We ran PBEsol on a Hg-for-Au substitution in YRhAuAg in Pmmm, #47 (1 in 8) and found that its ΔE_sub is 0.88 eV.
When a K-for-Ba substitution (12-fold site) in Ba₈Sr₆Ir in R3̄, #148 (1 in 16) is calculated with optB88-vdW (remark: doubtful: it includes the strain energy of another functional's geometry), the ΔE_sub is -0.01 eV.